DFT results

1. NaCl-type barium telluride: r2SCAN's bands fitted to HSE06's (with spin-orbit coupling) band gap of the bands used, in HSE06 with spin-orbit coupling 2.04 eV
2. InSbS$_3$ in P2$_1$/m: r2SCAN's bands fitted to HSE06's (with spin-orbit coupling) band gap of the bands used, in HSE06 with spin-orbit coupling 1.32 eV
3. ThSe$_2$ (thorium diselenide) in Pnma: r2SCAN's bands fitted to HSE06's (with spin-orbit coupling) band gap of the bands used, in HSE06 with spin-orbit coupling 1.03 eV
4. K2CuNbS4 in Fddd: r2SCAN's bands fitted to HSE06's (with spin-orbit coupling) band gap of the bands used, in HSE06 with spin-orbit coupling 2.98 eV